Calculated properties

crystal & case & theory & remark & EB(Hf 4f, with defect) − EB(Hf 4f, same atom without defect) [eV] \\
\hline
monoclinic HfO2(001)/amorphous SiO2 stack & Hf atom (bonded to 6 O at 2.03 to 2.15 Å; 2.3 Å from the defect's centre; 6.2 Å into the monoclinic HfO2 from the other interface) at an O vacancy (charge +2; 5.9 Å into the monoclinic HfO2 from the interface) in a stack & r2SCAN ΔSCF on HSE06 geometries & atoms' shifts narrowly missed their lab check; one small model of the interface; the frozen core made Hf's shifts 21% too large in test molecules & 0.48 \\